1. Ca7Pt3 [P6_3mc]: PBE density 4.97 g/cm³, energy above competing phases 32 meV/atom, cohesive energy 3.69 eV/atom, states at Fermi level 0.52 per eV per atom